bare a-InGaZnO4, C atom (bonded to H and 2 C; one of 3 alike) of intact adsorbed pyridine, coverage 0.86 per nm²
functional: HSE06 ΔSCF on r2SCAN+rVV10 geometries
remark: its lab check passed, but had no case like this; one small patch, and a learned potential made the glass
core-level C 1s binding energy (from the vacuum level of the adsorbate-free surface, calibrated to one measured line): 291.56 eV